amorphous Si3N4 with 4.3 NH2 and 4.3 NH per nm², tetrakis(tert-butoxo)hafnium adsorbed on a full inhibitor layer of acetylacetone (enol) (bound by Hacac + NH2* → C5H7O2* + NH3; 3.4 per nm²), less one molecule per cell,, 1.16 nm² cell by transition-state theory on optB88-vdW//r2SCAN+rVV10 (remark: not checked against measurements; crowded by its periodic images; one patch of a glass that a learned potential made; the slab has a lower form; with estimated vibrations) → Arrhenius activation energy of molecular desorption (250 °C) 1.72 eV, log10 of the rate constant of molecular desorption in s⁻¹ (150 °C) 3.4, log10 of the rate constant of molecular desorption in s⁻¹ (250 °C) 7.3, log10 of the rate constant of molecular desorption in s⁻¹ (350 °C) 10.0
bare Ru(0001) surface, (cyclopentadienyl)tris(dimethylamido)hafnium adsorbed on a full inhibitor layer of 1,2,4-triazole (bound by triazole → C2H3N3*; 3.8 per nm²), less one molecule per cell,, 1.57 nm² surface unit cell by transition-state theory on rev-vdW-DF2//r2SCAN+rVV10 (remark: not checked against measurements; with estimated vibrations) → Arrhenius activation energy of molecular desorption (250 °C) 0.93 eV, log10 of the rate constant of molecular desorption in s⁻¹ (150 °C) 8.0, log10 of the rate constant of molecular desorption in s⁻¹ (250 °C) 10.1, log10 of the rate constant of molecular desorption in s⁻¹ (350 °C) 11.6
amorphous SiO2 film surface with an areal OH density of 4.1/nm², bis(cyclopentadienyl)dimethylhafnium adsorbed on a full inhibitor layer of butylphosphonic acid (bound by BuPO3H2 + OH* → PC4H10O3* + H2O; 3.4 per nm²), 1.45 nm² surface unit cell by transition-state theory on HSE06-D3(BJ)//r2SCAN+rVV10 (remark: not checked against measurements; one patch of a glass that a learned potential made; the slab has a lower form; with estimated vibrations) → Arrhenius activation energy of molecular desorption (250 °C) 0.63 eV, log10 of the rate constant of molecular desorption in s⁻¹ (150 °C) 10.3, log10 of the rate constant of molecular desorption in s⁻¹ (250 °C) 11.7, log10 of the rate constant of molecular desorption in s⁻¹ (350 °C) 12.7
amorphous Al2O3 with 7.2 OH per nm², carrying the product of Ru(dmbd)(CO)3 → Ru(dmbd)(CO)2* + CO, H2 adsorbed, 1.11 nm² cell by transition-state theory on optB88-vdW//r2SCAN+rVV10 (remark: not checked against measurements; one patch of a glass that a learned potential made; the slab has a lower form) → Arrhenius activation energy of molecular desorption (250 °C) 0.05 eV, log10 of the rate constant of molecular desorption in s⁻¹ (150 °C) 11.9, log10 of the rate constant of molecular desorption in s⁻¹ (250 °C) 12.1, log10 of the rate constant of molecular desorption in s⁻¹ (350 °C) 12.1, log10 of the rate constant of molecular desorption in s⁻¹ (450 °C) 12.2
bare W(110) surface, tetrakis(dimethylamido)hafnium adsorbed on a full inhibitor layer of aniline (bound by aniline → C6H6N* + ½ H2; 2.0 per nm²), 1.48 nm² surface unit cell by transition-state theory on rev-vdW-DF2//r2SCAN+rVV10 (remark: not checked against measurements; its electronic state is in doubt; with estimated vibrations) → Arrhenius activation energy of molecular desorption (250 °C) 0.73 eV, log10 of the rate constant of molecular desorption in s⁻¹ (150 °C) 10.4, log10 of the rate constant of molecular desorption in s⁻¹ (250 °C) 12.0
amorphous HfO2 film surface with an areal OH density of 6.7/nm², HfCl4 adsorbed on a full inhibitor layer of hexanethiol (bound by HexSH + OH* → C6H13S* + H2O; 4.2 per nm²), 1.19 nm² surface unit cell by transition-state theory on ωB97M-V//r2SCAN+rVV10 (remark: not checked against measurements; one patch of a glass that a learned potential made; the adsorbed precursor has a lower state, perhaps behind a barrier; with estimated vibrations) → Arrhenius activation energy of molecular desorption (250 °C) 0.98 eV, log10 of the rate constant of molecular desorption in s⁻¹ (150 °C) 6.5, log10 of the rate constant of molecular desorption in s⁻¹ (250 °C) 8.7, log10 of the rate constant of molecular desorption in s⁻¹ (350 °C) 10.2